Within rev-vdW-DF2, Hf3RhMn2Al3 in P-62m is found to have a magnetization M of 0.32 μ_B/atom. Within DFT-PBEsol, delafossite MnCuO₂ in R3̄m, rhombohedral is found to have a magnetization M of 1.00 μ_B/atom. Pd₁₂Mn₃Ta in P4/mmm, tetragonal was studied in DFT-r2SCAN, where its magnetization M equals 0.89 μ_B/atom. Sn₂AuAgCe₂ in P3m1, trigonal was studied in DFT-r2SCAN, where its magnetization M equals 0.34 μ_B/atom.